Simulation summary

DFT-PBEsol predicts that HgCd7S8 (Cm, no. 8) has a calculated electronic band gap of 0.85 eV.
DFT-PBE gives NbTa2Si6 (C222, no. 21) (+0.8% biaxial strain parallel to (001)) a calculated electronic band gap of 0.00 eV.
PBE+D3(BJ) predicts that GaB5N4P2 (Cm, no. 8) (at 2 GPa) has a calculated electronic band gap of 0.65 eV.
hybrid DFT (HSE06) predicts that CsCdI2Br (Pmm2) has a calculated electronic band gap of 2.29 eV.